OH-terminated α-cristobalite SiO2(101) with 4.9 single Si-OH groups per nm², band of the O-H stretch of hydrogen-bonded OH bonded to Si (2 modes per cell) at the reacting site before the step B-O-H* + HfCl4 → B-O-HfCl3* + HCl (earlier: BCl3 binds at O-H and loses Cl as HCl, then H2O replaces the grafted group's Cl with OH, releasing HCl (twice)), supercell cross-section 1.6 nm² by r2SCAN+rVV10 (remark: such values missed their lab check in r2SCAN+rVV10) -> harmonic wavenumber of the band's lowest mode 3561 cm-1, harmonic wavenumber of the band's highest mode 3596 cm-1